DFT results

Task: estimate the PBE0-D3(BJ) result for gaseous ZrCl3(OCH2CF3).
Answer: total dipole moment 2.51 D, E(HOMO) -9.42 eV, computed frontier orbital energy gap 7.28 eV, vibrational zero-point energy 134.4 kJ mol⁻¹, standard molar entropy S°_m(298 K) 487 J/(mol K) and harmonic vibrational frequency of the most intense IR band 1226 cm⁻¹

Q: What does harmonic transition-state theory on optB88-vdW//rev-vdW-DF2 give for the reaction Rh(Cp)* → Rh(cyclo[CCHCHCHCH])* + H* on Rh(111) (remark: the same calculation in rev-vdW-DF2 missed its lab check on barriers)?
A: The log10(k_f/s⁻¹) at 200 °C is 1.2, the log10(k_f/s⁻¹) at 300 °C is 3.2, the log10(k_f/s⁻¹) at 400 °C is 4.7 and the log10 of the backward rate constant in site⁻¹ s⁻¹ at 300 °C and unit coverages is 3.9.

Q: What does RPBE + Boltzmann transport with electron-phonon scattering give for Heusler Pd2ScAl (remark: the same calculation in r2SCAN missed its lab check; the lattice has imaginary phonons at 295 K in one or more functionals)?
A: The ρ_ph(295 K) is 21.4 uOhm cm and the electron mean free path λ at 295 K, from the ρλ product and the phonon-limited resistivity is 4.59 nm.

Q: What does DFT (PBEsol) give for the band of the O-H stretch of OH bonded to Ge (3 modes per cell) at the reacting site before the step O-H* + Hf(NEtMe)4 → O-Hf(NEtMe)3* + HNEtMe on dimerized Ge(100)-(2×1) slab with one Ge–OH and one Ge–H bond per dimer (all Ge–OH on the same side of the row) (in-plane cell area of 1.3 nm²)?
A: The intensity-weighted centroid of the harmonic frequencies is 3655 cm⁻¹.

Task: estimate the r2SCAN meta-GGA result for P on O's site in monoclinic HfO2 (P21/c) (charge +1, on the O site with 3 Hf at 2.04 to 2.14 Å) (remark: such values missed their lab check, which had only other elements; the frozen core may make Hf's shifts 10 to 20% too large).
Answer: initial-state ΔE_B(Hf 4f), defective minus perfect crystal, for a single atom 2.3 Å from the defect centre (lower signed value of 2 site types there) -0.02 eV, initial-state ΔE_B(Hf 4f) w.r.t. perfect crystal (one atom at r = 2.3 Å from defect center, higher-valued of 2 site types at this r) 0.10 eV, initial-state Hf 4f core-level shift ΔE_B with respect to the perfect crystal for the atom at 2.7 Å from the defect centre 0.44 eV and initial-state Hf 4f core-level shift ΔE_B with respect to the perfect crystal for the atom at 3.2 Å from the defect centre 0.14 eV

Q: What does ωB97M-V/C-PCM//B3LYP-D4 give for the aqueous cleavage of the Si-O bond of Si(OSi(OH)3)2(OH)-OSi(OH)3 (a cluster model of SiO2) by OH⁻ (3 further explicit waters, etchant at 1 mol/L, associative path) (remark: this method missed its lab check)?
A: The G(reactant complex) − G(separated reactants) at 25 °C is -50.0 kJ mol⁻¹, the Gibbs free energy of the first intermediate (adduct) relative to the separated reactants at 25 °C is 12.6 kJ mol⁻¹, the G_rel of intermediate 2 (adduct, 25 °C, reference: reactants at infinite separation) is -9.6 kJ mol⁻¹, the ΔG(separated reactants → Si-O cleavage TS3) at 25 °C is 9.0 kJ mol⁻¹ and the G_rel of the product complex (25 °C, reference: infinitely separated reactants) is -32.4 kJ mol⁻¹.

Q: What does RPBE give for Ag3/Co(0001) (lowest-energy 3D or upright configuration)?
A: The shortest Ag-Ag bond length in the cluster is 2.76 Å, the d_min to surface Co is 2.70 Å, the net Bader charge of the cluster is -0.06 e, the cluster net spin magnetic moment from Hirshfeld analysis is 0.1 μ_B and the E_adh, frozen free-cluster reference (positive = bound) is 3.14 eV.

Q: What does LAK on r2SCAN geometries give for an O atom (bonded to 1 In, 2 Ga and 1 Zn; 3.17 Å from the defect) at an O vacancy (charge 0; the missing O was bonded to 1 Ga and 3 Zn; nearest metals Zn at 1.5 Å, Zn at 1.6 Å, Zn at 1.6 Å, Ga at 2.7 Å and In at 3.5 Å) in amorphous In-Ga-Zn oxide (In:Ga:Zn = 1:2:1) (remark: such values missed their lab check; a learned potential made the glass)?
A: The ¹⁷O C_Q is -1.42 MHz.